Simulation summary

Formula, Space group, Functional, Bulk modulus [GPa]
Sr3Ir2Zn4, C2/m, r²SCAN, 51
SrEr2Se4, Pnma, r2SCAN+rVV10, 60
Li3Sr2NbN4, Pnnm, r²SCAN, 92
Ba4Te2SeS, P2/m, r2SCAN+rVV10, 37